BaPd<sub>2</sub>SnSb (space group P2<sub>1</sub>/m) by r2SCAN+SOC (remark: doubtful: it includes the strain energy of another functional's geometry) → E<sub>form</sub> -0.83 eV atom⁻¹
ordered Pt<sub>2</sub>Ge<sub>0.2</sub>Si<sub>0.8</sub> (space group C2/m) by SevenNet-l3i5 (machine-learned potential) → E<sub>form</sub> -0.66 eV atom⁻¹